First-principles data

compound	space group	system	theory	specific surface energy [J m⁻²]
MgCd2BeS4 (magnesium cadmium beryllium sulfide)	I-4	(110) surface	DFT-r2SCAN	0.55